hexagonal Laves phase TiFe2, Mo substituting for Fe (Mo_Fe) (site 2 of 2), 4.17% Mo substitution by PBE -> spin polarization near EF -9.05 %, M_tot per cell 28.64 μ_B, largest local spin magnetic moment μ_spin 1.649 μ_B
fluorite CdF2 [Fm-3m], (110) surface, 5.6 Å film by PBE -> electron affinity χ 4.21 eV; vs measured: CdF2 (fluorite, Fm-3m): electron affinity 4 eV (single crystal, photoemission yield)